Computed values

crystal  space group  system  method  remark  net spin magnetisation per cell [μB]  highest spin magnetic moment among all atomic sites [μB]
triclinic Ga3AlP2As2  P1, no. 1  lead incorporated on the aluminum sublattice, 1 in every 4 substituted  PBE  doubtful: the moment doesn't fit the electron count, so bands are partly filled on this k-mesh  0.555  0.052
orthorhombic Mo2S3Se  Pmn2_1, no. 31  antimony incorporated on the molybdenum sublattice (next to 3 S and 3 Se), dopant: Sb, 12.5%  HSE06  -  1  0.310
InGa3Al2P6  R3  neutral Ga-on-P antisite (site 3 of 4), 24-atom cell  r²SCAN+rVV10  doubtful  0.218  0.035
HfZrSi2O8  I-4m2  neutral Si vacancy (site 1 of 2), 36-atom cell  PBEsol  -  4  0.705
tetragonal CdAlInTe4  I-4, no. 82  neutral cadmium vacancy defect, 35-atom host supercell  r2SCAN  doubtful: the moment doesn't fit the electron count, so bands are partly filled on this k-mesh  1.248  0.155
rhombohedral Ti2Pt2AlP  R3m, no. 160  cobalt incorporated on the platinum sublattice (next to 1 Al, 3 P and 4 Ti), 1 in every 8 substituted  PBEsol  doubtful: the moment doesn't fit the electron count, so bands are partly filled on this k-mesh  0.778  0.097
HfSi5N8  Pm  Bi substituting for Si (site 5 of 5), 1 in 15  PBE  -  1  0.177
CoC2N2S2  C2/m  neutral Co vacancy, 28-atom cell  rVV10  -  1  0.417
rhombohedral Cd2Zn3S4Se  R3m, no. 160  arsenic incorporated on the sulfur sublattice (site 1 of 4), dopant: As, 25%  MS2  doubtful  0.306  0.137
rhombohedral Sc4InN5  R-3m, no. 166  calcium incorporated on the scandium sublattice (site 2 of 2), dopant: Ca, 25%  LDA (VWN)  doubtful  0.000  0.000
RbO3Cl  R3m  neutral Rb vacancy, 35-atom cell  PBEsol+D3(BJ)  -  0.987  0.048
GeSi2N4  Pm  C substituting for N (site 4 of 8), 1 in 16  PBE+D3(BJ)  -  1  0.564